{"formula": "alpha-quartz SiO2", "case": "vacancy on the O sublattice complexed with Ge replacing Si, N↑ − N↓ equivalent to 0 μB at q = +2 and 1 μB at q = +1", "xc": "DFT-HSE06", "remark": "one charge is never the lowest (negative U); an unsure charge correction; one vibration describes it poorly; such values missed their lab check", "S (q = +2, from the q = +1 geometry)": 96, "ħω_eff, charge state q = +2, along the +2/+1 configuration coordinate [meV]": 19, "S (q = +1, from the q = +2 geometry)": 96, "ħω_eff, charge state q = +1, along the +2/+1 configuration coordinate [meV]": 30}
{"formula": "c-In2O3", "case": "O self-interstitial complexed with a H interstitial defect, spin state with total moment 0 μB for defect charge +1 and 1 μB for defect charge 0, metastable form of the defect at charge +1", "xc": "DD-r²SCAN", "remark": "a lower electronic state was found; one charge is never the lowest (negative U); one vibration describes it poorly; from an extrapolated curve; such values missed their lab check", "S (q = 0, from the q = +1 geometry)": 130}